rev-vdW-DF2 predicts that a 5-layer stack of MoS2 in AbA BcB CaC BcB CaC stacking (sites labeled bottom to top, uppercase for anions and lowercase for cations) (remark: not checked against measurements) has a distance between neighboring atomic planes at the interface of layers 1 and 2 from the bottom of 3.019 Å, a distance between neighboring atomic planes at the interface of layers 2 and 3 from the bottom of 3.017 Å, a distance between neighboring atomic planes at the interface of layers 3 and 4 from the bottom of 3.018 Å and a distance between neighboring atomic planes at the interface of layers 4 and 5 from the bottom of 3.020 Å. r2SCAN+rVV10 predicts that a WS2-MoS2-WS2 sandwich structure with AbA-BaB-AbA stacking order (bottom-up stacking notation, uppercase anions, strained into a commensurate 1×1 cell) (remark: not checked against measurements) has a distance between neighboring atomic planes at the interface of layers 1 and 2 from the bottom of 3.126 Å and a distance between neighboring atomic planes at the interface of layers 2 and 3 from the bottom of 3.126 Å. r2SCAN+rVV10 gives a 5-layer stack of WS2 in AbA BcB CbC BcB AbA stacking (sites labeled bottom to top, uppercase for anions and lowercase for cations) a distance between neighboring atomic planes at the interface of layers 1 and 2 from the bottom of 3.127 Å, a distance between neighboring atomic planes at the interface of layers 2 and 3 from the bottom of 3.126 Å, a distance between neighboring atomic planes at the interface of layers 3 and 4 from the bottom of 3.126 Å and a distance between neighboring atomic planes at the interface of layers 4 and 5 from the bottom of 3.127 Å. DFT-LDA predicts that a stack of α-In2Se3 (fourfold side down), α-In2Se3 (fourfold side up) and α-In2Se3 (fourfold side down) (bottom to top) in AbBcA CaBbC AbBcA stacking (sites labeled bottom to top, uppercase for anions and lowercase for cations) (remark: not checked against measurements) has a distance between neighboring atomic planes at the interface of layers 1 and 2 from the bottom of 2.882 Å and a distance between neighboring atomic planes at the interface of layers 2 and 3 from the bottom of 2.810 Å. r2SCAN+rVV10 gives an 8-layer stack of BN in Ab Bc Ca Ab Bc Ca Ab Bc stacking (sites labeled bottom to top, uppercase for anions and lowercase for cations) a distance between neighboring atomic planes at the interface of layers 1 and 2 from the bottom of 3.277 Å, a distance between neighboring atomic planes at the interface of layers 2 and 3 from the bottom of 3.263 Å, a distance between neighboring atomic planes at the interface of layers 3 and 4 from the bottom of 3.260 Å, a distance between neighboring atomic planes at the interface of layers 4 and 5 from the bottom of 3.259 Å, a distance between neighboring atomic planes at the interface of layers 5 and 6 from the bottom of 3.260 Å and a distance between neighboring atomic planes at the interface of layers 6 and 7 from the bottom of 3.263 Å. rev-vdW-DF2 gives a 5-layer stack of WSe2 in AbA CaC BcB AbA BaB stacking (sites labeled bottom to top, uppercase for anions and lowercase for cations) (remark: not checked against measurements) a distance between neighboring atomic planes at the interface of layers 1 and 2 from the bottom of 3.185 Å, a distance between neighboring atomic planes at the interface of layers 2 and 3 from the bottom of 3.185 Å, a distance between neighboring atomic planes at the interface of layers 3 and 4 from the bottom of 3.186 Å and a distance between neighboring atomic planes at the interface of layers 4 and 5 from the bottom of 3.177 Å. r2SCAN+rVV10 predicts that a 6-layer stack of InSe in AbbA BccB CaaC AbbA BccB CaaC stacking (sites labeled bottom to top, uppercase for anions and lowercase for cations) has a distance between neighboring atomic planes at the interface of layers 1 and 2 from the bottom of 3.121 Å, a distance between neighboring atomic planes at the interface of layers 2 and 3 from the bottom of 3.117 Å, a distance between neighboring atomic planes at the interface of layers 3 and 4 from the bottom of 3.117 Å, a distance between neighboring atomic planes at the interface of layers 4 and 5 from the bottom of 3.118 Å and a distance between neighboring atomic planes at the interface of layers 5 and 6 from the bottom of 3.121 Å. rev-vdW-DF2 predicts that multilayer MoSe2 with 4 layers in AbA–BcB–CbC–BaB registry (sites labeled bottom to top, uppercase for anions and lowercase for cations) (remark: not checked against measurements) has a distance between neighboring atomic planes at the interface of layers 1 and 2 from the bottom of 3.154 Å, a distance between neighboring atomic planes at the interface of layers 2 and 3 from the bottom of 3.164 Å and a distance between neighboring atomic planes at the interface of layers 3 and 4 from the bottom of 3.155 Å. DFT-LDA predicts that a 3-layer stack of GaS in AbbA CaaC AbbA stacking (sites labeled bottom to top, uppercase for anions and lowercase for cations) (remark: not checked against measurements) has a distance between neighboring atomic planes at the interface of layers 1 and 2 from the bottom of 3.016 Å and a distance between neighboring atomic planes at the interface of layers 2 and 3 from the bottom of 3.016 Å. optB86b-vdW predicts that a stack of α-In2Se3-type Ga2Se3 (fourfold side up), α-In2Se3-type Ga2Se3 (fourfold side down) and α-In2Se3-type Ga2Se3 (fourfold side down) (bottom to top) in AcBbA BcCaB CaAbC stacking (sites labeled bottom to top, uppercase for anions and lowercase for cations) (remark: not checked against measurements; rough, as the gap is nearly or fully closed) has a distance between neighboring atomic planes at the interface of layers 1 and 2 from the bottom of 3.211 Å and a distance between neighboring atomic planes at the interface of layers 2 and 3 from the bottom of 3.107 Å. r2SCAN+rVV10 gives a stack of α-In2Se3-type In2S3 (fourfold side up), α-In2Se3-type In2S3 (fourfold side down) and α-In2Se3-type In2S3 (fourfold side down) (bottom to top) in AcBbA BaAcB AbBcA stacking (sites lettered from the bottom, anions in capitals) (remark: not checked against measurements; rough, as the gap is nearly or fully closed) a distance between neighboring atomic planes at the interface of layers 1 and 2 from the bottom of 3.049 Å and a distance between neighboring atomic planes at the interface of layers 2 and 3 from the bottom of 3.007 Å. optB86b-vdW predicts that a 3-layer stack of GaSe in AbbA CaaC AbbA stacking (sites labeled bottom to top, uppercase for anions and lowercase for cations) (remark: not checked against measurements) has a distance between neighboring atomic planes at the interface of layers 1 and 2 from the bottom of 3.219 Å and a distance between neighboring atomic planes at the interface of layers 2 and 3 from the bottom of 3.219 Å. optB86b-vdW predicts that a WSe2-MoSe2-WSe2 sandwich structure with AbA-BaB-AbA stacking order (bottom-up stacking notation, uppercase anions, strained into a commensurate 1×1 cell) (remark: not checked against measurements) has a distance between neighboring atomic planes at the interface of layers 1 and 2 from the bottom of 3.181 Å and a distance between neighboring atomic planes at the interface of layers 2 and 3 from the bottom of 3.181 Å.